formula & space group & system & theory & result \\
\hline
monoclinic Sr$_3$Cu$_2$Ga$_7$(100) surface & C2/m, #12 & 4.6 Å thick film & HSE06 & calculated band gap E$_g$ 0.00 eV \\
tetragonal BaCaLa & P4/nmm, #129 & neutral La vacancy, 24-atom simulation cell, with respect to the elemental phases & PBEsol & formation energy E$_f$ 1.53 eV \\